First-principles data

Compound  Space group  Theory  Remark  Result
10^17 cm⁻³ Nb-doped WS2 from growth at 900 °C and anion share 0.8  -  Ours   (r2SCAN)  an upper limit  compensating charge density (log10 of the value in cm⁻³) 12
H–Si–O–Si–H dimers  -  VASP (PBE, half hole)  -  O(1s) core-electron binding energy shift -1.10 eV; Si 2p XPS shift of the left-hand atom 1.08 eV
AlIr2Mg2  I4/mmm, No. 139  r2SCAN  -  V/N 15.3 Å3/atom
orthorhombic Cu3Ge  -  r2SCAN  -  formation enthalpy 0.01 eV atom⁻¹
Rh4Ge5  P-4c2  r2SCAN  -  V/N 16.0 Å3/atom
Tl8Si3Te4Se6 (11-1)  C2, No. 5  r2SCAN+rVV10  -  depth of the valence band maximum below the vacuum level in semilocal DFT 4.70 eV; electron affinity at the semilocal level 3.42 eV
Cs2Cu7Te2Se4  Cmm2  r2SCAN  -  theoretical density 6.09 g/cc; energy relative to the most stable decomposition products 22 meV per atom; energy of cohesion 3.33 eV atom⁻¹; DOS at EF 0.49 per eV per atom
BaTeI (40-1)  C2/m, No. 12  rev-vdW-DF2  -  surface energy per unit area 0.24 J m⁻²
Si: the Si(001) surface with 1 B, 2 Cl and 1 H added, structure 5feb51  -  Ours   (PBEsol)  -  energy difference ΔE with respect to the starting configuration 0.44 eV
GaInN2 (3C polytype, 20 µm layer, dopant conc. 5E+15 cm⁻³)  -  VASP (PBE)  -  BV 32.7 V; log10(J_tunnel) at VBR 3.29 A/cm²; electron vd at breakdown 3.75 10⁷ cm/s; impact ionisation threshold for holes 1.20 eV
Na–O in 400 nm of Ga18In18N36, doped to 3e16 cm⁻³  -  VASP (PBE+U)  -  trap energy measured from the top of the valence band 0.9177 eV; decimal logarithm of the non-radiative Shockley–Read–Hall lifetime -8.99 s; open-circuit voltage 1.11 V; log10 of the dark current per unit area -11.0 A/cm²
Pd(111) surface under −2% strain at 200 °C  -  RPBE harmonic vibrations  -  stretching frequency ν(M–CO) at the on-top site 441 cm-1